Simulation summary

low-density amorphous InGaZnO$_{4}$ (5.53 g/cm³), O atom (bonded to 2 In and 1 Ga; to 3 In and 1 Ga without the defect; 2.33 Å from the defect) at interstitial H (charge -1; as a hydroxyl; nearest metals Zn at 2.4 Å, Ga at 2.5 Å, In at 2.5 Å, In at 2.8 Å and Ga at 3.2 Å) by HSE06 on r2SCAN geometries (remark: such values missed their lab check; a learned potential made the glass; metals trap two of the electrons, and in HSE06 such forms are almost never as stable as charge +1; includes a lasting rearrangement of the glass) -> quadrupole coupling C_Q of ¹⁷O 2.78 MHz